First-principles data

- bare (001) surface of C54-TiSi2, Cl atom (in Cl2MoO; bonded to Mo, and to Ti of the surface; Cl-Mo 2.44 Å, Cl-surface Ti 2.58 Å) of reacted MoOCl4 (split into Cl2Mo (on Si and Ti), O (on Si and Ti) and 2 × Cl (on Ti)), θ = 0.64 nm⁻²: r2SCAN+rVV10 (remark: the thin slab distorts; the surface is metastable, as it has a lower form; other products may be lower) vertical offset Δz from the highest non-H atom of the pre-adsorption surface 2.5 Å
- clean β-Ga2O3(010) slab, C atom (bonded to 3 F and C; C-F 1.32 to 1.41 Å, C-C 1.50 Å) of intact adsorbed hexafluoroacetylacetone (enol), θ = 0.73 nm⁻²: r2SCAN+rVV10 (remark: the surface is metastable, as it has a lower form; at best metastable, as a reacted form is lower; a bond of the surface opens) vertical offset Δz from the highest non-H atom of the pre-adsorption surface 2.7 Å
- clean β-Si3N4(0001) slab, Cl atom (in Cl4Si2; bonded to Si, and to Si of the surface; Cl-Si 2.41 Å, Cl-surface Si 2.15 Å; one of 2 alike) of reacted Si2Cl6 (split into Cl4Si2 (on N and Si) and 2 × Cl (on Si)), θ = 0.67 nm⁻²: r2SCAN+rVV10 (remark: the surface is metastable, as it has a lower form; other products may be lower) vertical offset Δz from the highest non-H atom of the pre-adsorption surface 1.5 Å
- monoclinic HfO2(-111) fluorinated to 18.3 F atoms/nm², Cl atom (bonded to Ta; Cl-Ta 2.29 Å; one of 2 alike) of intact adsorbed TaCl5, θ = 0.76 nm⁻²: r2SCAN+rVV10 (remark: the surface is metastable, as it has a lower form; partly dissociated, with a bond stretched by over 18%; a bond of the surface opens) vertical offset Δz from the highest non-H atom of the pre-adsorption surface 2.0 Å